Calculated properties

According to r²SCAN+rVV10//rev-vdW-DF2, the reaction CH2CCC* → CH2C* + C2* on Ni/Si-terminated NiSi(111) precovered with 13.0 Si per nm² (1.16 nm² cell) (remark: the same calculation in rev-vdW-DF2 missed its lab check on clean surfaces' barriers; the surface itself rearranges) has an energy barrier for the surface reaction from the adsorbed initial state of 1.50 eV and a transition-state energy relative to the separately adsorbed products of 1.25 eV.
According to harmonic transition-state theory on rev-vdW-DF2, the reaction TiCpCl2* → TiCpCl* + Cl* on N/Ti-terminated TiN(100) (remark: this method missed its lab check on barriers) has a log10 k_fwd (s⁻¹) at 200 °C of 4.1, a log10 k_fwd (s⁻¹) at 300 °C of 5.7, a log10 k_fwd (s⁻¹) at 400 °C of 6.7 and a base-10 logarithm of the per-site reverse rate constant in s⁻¹ at 300 °C and unit coverages of 10.3.
At the r²SCAN+rVV10 level, the reaction O-H* + HfCp(NMe2)3 → O-Hf(C5H5)(NMe2)2* + HNMe2 (HfCp(NMe2)3 = (cyclopentadienyl)tris(dimethylamido)hafnium) at a full inhibitor layer of bis(dimethylamino)dimethylsilane (bound by SiMe2(NMe2)2 + H* → SiC4H12N* + C2H7N; 2.1 per nm²), less one molecule per cell, on OH-terminated amorphous SiO₂ (4.1 OH nm⁻²) (slab cell with a surface area of 1.45 nm²) (remark: one patch of a glass that a learned potential made; the reference layer relaxed to a lower form; the slab has a lower form) shows a partial charge of the reacting O atom at the transition state from Bader analysis of -1.54 e, a partial charge of the reacting H atom at the transition state from Bader analysis of 0.58 e, a partial charge of the reacting Hf atom at the transition state from Bader analysis of 2.36 e and a partial charge of the reacting N atom at the transition state from Bader analysis of -1.24 e.
At the DFT-PBEsol level, wurtzite AlN with Hf on 8.33% of the cation sites and C on 8.33% of the anion sites (stress-free, one quasi-random Al44Hf4C4N44 cell) (remark: not checked against measurements) shows a unit-cell dimension a of 3.182 Å and a lattice constant c of 4.945 Å.
According to r²SCAN on r²SCAN+rVV10 geometries, an unsupported (100) nanosheet of 7 cation layers taken from cubic rock-salt MgO (Fm-3m) (3×3 cell, bare, doped with 1 Ca for Mg per 79 Å² cell, dopants in the outermost cation layer) (remark: not checked against measurements) has a solution energy (taking up rock-salt CaO and giving off rock-salt MgO) of 0.036 eV per Ca and a ΔE_vac(doped) − ΔE_vac(undoped) with ΔE_vac taken as dopant-side face minus far face of -0.40 eV.
At the r²SCAN on r²SCAN+rVV10 geometries level, a C atom (in C3H9Si; bonded to 3 H and Si; one of 3 alike) of reacted SiMe3Cl (split into C3H9Si (on Pt) and Cl (on Pt)) on clean Pt(111) (adsorbate coverage of 0.94 per nm²) (remark: other products may be lower) shows a Bader effective charge of carbon in the ground state of -0.75 e, a Bader charge on C in the core-hole state, including the charge of the hole of -1.40 e and a number of electrons gained by the adsorbate on core-hole formation from Bader analysis, which overestimates the charge transfer of 0.42.
According to r²SCAN-D4/SMD//B3LYP-D4, the aqueous cleavage of the Si-N bond of Si(NHSiH3)(NH2)2-NHSiH3 (a cluster model of silicon nitride) by acid hydrolysis with H3O⁺ (3 further explicit waters, etchant at 1 mol/L, an alternative to the lowest path found, associative path) (remark: this method missed its lab check; ωB97M-V's Si-N barriers are far below those from measured etch rates) has a maximum Gibbs energy rise from the reactants or any minimum to a later transition state at 25 °C of 64.1 kJ mol⁻¹.
According to PBEsol on r²SCAN geometries, 1/2[111̄](112) slip in RuTi (Pm3̄m) (remark: not checked against measurements) has an unstable stacking-fault energy, relaxed only along the normal of 1708 mJ/m² and a generalized stacking fault energy (GSFE) at the end of the slip path, relaxed only normal to the fault plane of 1412 mJ/m².
At the r²SCAN on r²SCAN+rVV10 geometries level, the reaction B-C + H2O → B-OH + H-C of one molecule with one B-C bond in non-crystalline SiBCN with 8 atom % H (represented by Si₂₈B₂₄N₅₄C₈H₁₀) (one typical scissile bond (1.61 Å), attack at B bearing 2 N and 1 C, leaving-group C attached to 1 B and 3 Si at 102°, 110° and 132° to the scissile bond) (remark: the same calculation in r2SCAN+rVV10 missed its lab check on reaction energies; the glass is a bond-switching model; this glass's gap and easiest reactions may be those of defects) shows an overall reaction energy from the free gas molecule and guest-free glass to the product (negative if downhill) of -0.85 eV.
According to r²SCAN-D4//ωB97X-D3(BJ), neutral loss of OH on electron ionization of gaseous IrF₂(OH) (products: IrF₂⁺ + OH + 2 e⁻) (remark: not checked against measurements) has an Eth (thermochemical, 0 K) of 13.18 eV.
According to PBE0-D3(BJ)//ωB97X-D3(BJ), gaseous FeCp(CO)2⁺ (triplet, cation of: dicarbonyl(cyclopentadienyl)iron) (remark: the singlet is spin-contaminated, so the true gap may differ much) has a ΔE(triplet → singlet) excluding zero-point energy of 0.34 eV.
At the DFT-r2SCAN level, near-interfacial V_O defect with one H atom added, a-SiO₂ on a-InGaZnO₄ (z = 3.3 Å into amorphous InGaZnO₄, with z = 0 at interface 1) (remark: one site in one model; includes a wider rearrangement of the stack; a lower structure may be missing; the passivant doesn't stay bonded at the defect; its depth differs with its charge; not checked against measurements) shows an energy of reaction for passivation, atoms referenced to H₂ molecules, Fermi energy at midgap of a-InGaZnO₄ (negative = exothermic) of -1.12 eV.